Task: estimate the HSE06 result for O_i near the a-Al2O3/bixbyite In2O3(001) interface (at a depth of 1.9 Å in amorphous Al2O3 from interface 2, bonded to 2 Al + 1 In for q = +2 and to 4 Al for q = -2) (remark: one site in one model; the defect moves or rebonds away from this site; its depth differs with its charge; this method missed its lab check; includes rebonding).
Answer: vertical level above valence band of bixbyite In2O3 (charge +1 to 0) 2.93 eV, structural relaxation energy after vertical charging, q = +1 to q = 0 1.87 eV and mass-weighted displacement ΔQ between charge states +1 and 0 19.0 amu^½ Å